Q: What does PBE0-D3(BJ)//ωB97X-D3(BJ) give for gas-phase ligand exchange between Pt(acac)2 and AlH₃ to give PtH(acac) and AlH₂(acac) (acac: acetylacetonate) (remark: not checked against measurements)?
A: The ΔH of reaction at 298 K is -94.2 kJ/mol.